Calculated properties

We ran MGGAC on Cr2C (space group R-3m) and found that its density of states within about 0.2 eV of the Fermi level is 0.807 states/eV per atom and its mean Fermi velocity is 3.204 10⁵ m/s.

We ran r2SCAN meta-GGA on AuPd(100) (space group Pmma) (7.0-Å-thick slab) and found that its density of states within about 0.2 eV of the Fermi level is 0.781 states/eV per atom.

When AuScSi(11-20) (space group P-6m2) (8.4-Å-thick slab) is calculated with DFT (PBEsol), the density of states within about 0.2 eV of the Fermi level is 0.582 states/eV per atom.

We ran r2SCAN meta-GGA on Ru5VTa2(100) (space group Pbam) (5.3-Å-thick slab) and found that its density of states within about 0.2 eV of the Fermi level is 0.789 states/eV per atom.

When the (110) surface of La2PdGa (space group P4/mmm) (7.7 Å film) is calculated with r2SCAN+SOC (remark: doubtful), the density of states within about 0.2 eV of the Fermi level is 0.829 states/eV per atom.

We ran DFT-LDA on SnGa2AuSr(100) (space group Imm2) (4.4-Å-thick slab) (remark: doubtful) and found that its density of states within about 0.2 eV of the Fermi level is 0.473 states/eV per atom.

When Pd2Ca4N(100) (space group I4/mmm) (4.7-Å-thick slab) is calculated with HSE06 hybrid DFT, the density of states within about 0.2 eV of the Fermi level is 0.400 states/eV per atom.

When SnCoY(100) (space group Pnma) (14.4-Å-thick slab) is calculated with DFT-LDA, the density of states within about 0.2 eV of the Fermi level is 0.783 states/eV per atom.

We ran OFR2 on InAgAu(110) (space group I4mm) (6.7-Å-thick slab) (remark: doubtful) and found that its density of states within about 0.2 eV of the Fermi level is 0.369 states/eV per atom.

We ran r2SCAN meta-GGA on LaMg5Sr4(110) (space group P4/mmm) (8.6-Å-thick slab) and found that its density of states within about 0.2 eV of the Fermi level is 1.055 states/eV per atom.

When Zn3AuIr2(110) (space group P4/mmm) (4.4-Å-thick slab) is calculated with WC, the density of states within about 0.2 eV of the Fermi level is 1.111 states/eV per atom.

We ran r2SCAN meta-GGA on the (110) surface of Sc4CoNi3 (space group P4/mmm) (6.6 Å film) and found that its density of states within about 0.2 eV of the Fermi level is 0.612 states/eV per atom, its spin polarisation near the Fermi level is 0.23 % and its largest spin moment on one atom is 1.458 μB.